{"compound": "Sr2Ag2AsPO8", "space_group": "Amm2", "method": "SOGGA11", "hole mass (harmonic mean over directions) [m_e]": 1.903}